crystal  system  method  remark  occupied Kohn–Sham defect level relative to the CBM, q = -1 [eV]
H-occupied O vacancy in amorphous In-Hf oxide with In:Hf = 5:1  mean over sites  HSE06  a learned potential made the glass; not checked against measurements; leaves out levels buried in the valence band, so may be too shallow; some of its traps are shallow in r2SCAN, and may ionise in a larger cell  -0.71
an O vacancy holding one H in amorphous In-Zn oxide (In:Zn = 1:5)  mean over sites  HSE06  a learned potential made the glass; not checked against measurements; leaves out levels buried in the valence band, so may be too shallow; some of its traps are shallow in r2SCAN, and may ionise in a larger cell  -0.48